Simulation summary

We ran PET-OMat-S (machine-learned potential) on CaF₂I₂Mn (space group R3̄m, No. 166) (remark: without LO-TO splitting) and found that its highest zone-center phonon frequency is 420 cm-1.
We ran rev-vdW-DF2 on WReS2Te2 (space group P-6m2) (at 1 GPa) and found that its density of states within about 0.2 eV of the Fermi level is 0.340 states/eV per atom.
When InScO₃ (indium scandium oxide) (space group R3c, No. 161) is calculated with MACE-MPA-0+D3(BJ) (machine-learned potential), the bulk modulus is 170 GPa.
We ran LDA on Hf₃SSe₅ (space group R3, No. 146) (+1% equibiaxial strain in (0001), other strain components zero) and found that its theoretical smallest direct gap is 1.188 eV.
When YScTa2O8 (space group P2) (+1.6% biaxial strain in the (001) plane) is calculated with PBEsol, the longest distance from Ta to its first shell of neighbours is 2.189 Å and the strain normal to the (001) plane is -1.204 %.
When the Nb-Mo-Ru-Co compound Nb₃MoRu₅Co₃ (space group Pmm2, No. 25) is calculated with revTPSS, the volume is 14 Å³/atom.
We ran PBEsol on Mg₃SSe₂ (space group Cmc2₁, No. 36) (+1.5% (010) biaxial strain) and found that its hole mass (harmonic mean over directions) is 0.595 m_e, its energy relative to the unstrained cell is 2.252 meV/atom and its mean in-plane stress, positive in tension is 0.993 GPa.
When HfC (Fm-3m) is measured, the bulk modulus is 242 GPa (B1 NaCl, 298 K). When rock-salt hafnium(IV) carbide (space group Fm3̄m, No. 225) is calculated with PET-MAD-S 1.6 (machine-learned potential), the bulk modulus is 220 GPa.